First-principles data

[DFT-r2SCAN] Al24B7N32Ti (space group No. 1): formation energy from the elements = -1.4 eV atom⁻¹
[DFT-r2SCAN] Al4Ca3O10Zn (space group No. 29): bulk modulus K = 105 GPa
[DFT-r2SCAN] AlB2 (space group P6/mmm): magnetic moment = 0.0 μB per atom
[DFT-r2SCAN] Ga24IrNb7 (space group No. 123), (001) face: surface energy γ = 1.2 J/m2
[DFT-r2SCAN] Ag4AuPd4 (space group No. 139): magnetic moment = 0.0 μB per atom
[r2SCAN+rVV10] Cd2Hg2Te5Zn (space group No. 119), interstitial bromine atom (remark: may include the filling of a band, with the framework broken): binding energy of an extra bromine atom to the host lattice = -0.62 eV
[DFT-HSE06] BaO12Sr3Ti4 (space group No. 38): formation energy from the elements = -3.3 eV atom⁻¹
[PET-MAD] MnNi5 (space group No. 65), (131) face: ΔE_ads of undissociated CO (relaxed and computed with an ML potential) = -2.38 eV
[the study of doping limits (r2SCAN, against HSE06's band edges)] Ga2Al4O9 (space group P-3c1): p-type doping limit above the VBM = 1.05 eV
[DFT-r2SCAN] O16Se15TeZn32 (space group No. 82), (101) face: surface energy γ = 0.6 J/m2
[r2SCAN+rVV10] Ag3BiSe3 (space group No. 162): shear modulus = 18 GPa, E-modulus = 50 GPa
[DFT-r2SCAN] AsGaN4Zn2 (space group No. 31), (120) face: surface energy γ = 1.4 J/m2